fcc Kr (space group Fm3̄m) by r2SCAN+rVV10 (remark: doubtful) → hole effective mass mh* harmonically averaged over directions 1.811 m_e
monoclinic HfPtSSe₃ (space group Pm) by r2SCAN+D3(BJ) (remark: doubtful) → average electron effective mass 0.33 m_e
Nb4TiSe8Te2 (space group P3m1) by r2SCAN+rVV10 → average volume per atom 23 Å³ per atom
tetragonal Ca₂LuNi₇P₃ (space group I4̄m2) by PBEsol → bulk modulus B 136 GPa